Simulation summary

Within r²SCAN, tetragonal CuGaF6 (No. 102) is found to have a maximum local magnetic moment of 1.23 μB, a magnetization of 0.00 T and a ferromagnetic stabilization energy relative to the lowest competing magnetic order of -2 meV per magnetic atom. orthorhombic SmMgScO4 (No. 62) was studied in r²SCAN, where its E_form equals -3.50 eV atom⁻¹. tetragonal ThSiS (No. 129) was studied in PBE, where its magnetization M equals 0.00 Bohr magnetons per atom. Within r2SCAN+rVV10, CuPt-ordered In2SbAs (No. 160) is found to have an average volume per atom of 31.4 Å^3/atom. tetragonal Mo2ReAlSi5 (No. 107) was studied in r²SCAN, where its magnetization M equals 0.00 Bohr magnetons per atom. cubic Cs2Al2S3I2 (No. 215) was studied in PBE, where its density ρ equals 2.74 g/cm3, its formation energy ΔEcp relative to the most competing phases equals 30 meV/atom and its cohesive energy of the solid equals 3.50 eV atom⁻¹. Within r2SCAN+rVV10, orthorhombic BaHg3Se4 (No. 23) is found to have a K0 of 32 GPa. cubic Ba2IrNbO6 (No. 225) was studied in HSE06, where its calculated direct band gap equals 2.96 eV. Within PBE, triclinic KFeO(SeO3) (No. 1) is found to have a density ρ of 3.53 g/cm3 and a cohesive energy of the solid of 4.18 eV atom⁻¹. Cs2VF6 (I4/mmm) was studied in r²SCAN, where its E_form equals -3.25 eV atom⁻¹. Within PBE, TiSe2 (P-3m1) is found to have a magnetization M of 0.00 Bohr magnetons per atom. Within HSE06, monoclinic NaCrF4 (No. 14) is found to have a calculated Eg of 5.08 eV. Within r²SCAN, orthorhombic Mg4FeH6 (No. 65) is found to have an E_form of -0.20 eV atom⁻¹. Within PBE, K2NaAlP2 (Ibam) is found to have an E_form of -0.57 eV atom⁻¹. tetragonal Ca2EuCoO5 (No. 99) was studied in r²SCAN, where its average volume per atom equals 12.3 Å^3/atom. Within r²SCAN, monoclinic Sr4FeBe(CN)4 (No. 12) is found to have a maximum local magnetic moment of 1.51 μB, a magnetization of 0.00 T, a magnitude of the spin polarization at the Fermi level of 0.0 % and a ferromagnetic stabilization energy relative to the lowest competing magnetic order of -10 meV per magnetic atom. Cs3Ba2Pa3O11 (P4/mmm) was studied in r²SCAN, where its average volume per atom equals 19.2 Å^3/atom. Within r²SCAN, tetragonal NbCo4Pt3 (No. 115) is found to have an average volume per atom of 13.4 Å^3/atom. As measured, TlF (Pbcm) has a bulk modulus of 19.1 GPa. cubic thallous fluoride (No. 225) was studied in r²SCAN, where its K0 equals 39 GPa. CeThN3 (C2/m) was studied in r²SCAN, where its E_form equals -1.56 eV atom⁻¹. monoclinic KCoCl3 (No. 15) was studied in r2SCAN+rVV10, where its magnetization M equals 0.00 Bohr magnetons per atom. rhombohedral BFO (No. 161) was studied in PBE+U, where its E_form equals -1.57 eV atom⁻¹. tetragonal FeOsO4 (No. 109) was studied in r2SCANh, where its magnetization M equals 0.00 Bohr magnetons per atom. Within r²SCAN, monoclinic selenium disulphide (No. 5) is found to have a density ρ of 2.82 g/cm3, a formation energy ΔEcp relative to the most competing phases of 50 meV/atom and a cohesive energy of the solid of 2.76 eV atom⁻¹.